Within r²SCAN, Na4NiU3N8 (space group C2/m) is found to have an energy above hull of 81 meV/atom, a cohesive energy of 4.88 eV/atom, a density of 7.23 g/cm³ and a formation energy with spin-orbit coupling of -0.946 eV/atom.